Computed values

SevenNet-l3i5 (machine-learned potential) gives tetragonal Ag8 Al1 in I4/mmm, No. 139 ((110) in-plane biaxial strain of +3%, no out-of-plane cell relaxation) a softest optical mode frequency at q = 0 (negative if unstable) of 58.87 cm⁻¹.

DFT (PBEsol) gives tetragonal Al2 Rh1 Ru3 Ti2 in P4/mmm, No. 123 a softest optical mode frequency at q = 0 (negative if unstable) of 90.64 cm⁻¹, an ab-plane electron-phonon resistivity at 300 K of 8.795 micro-ohm cm, a phonon-limited resistivity along the c axis at 300 K of 9.117 micro-ohm cm, a λ of 0.148 and an electron mean free path λ (300 K) of 19.90 nm.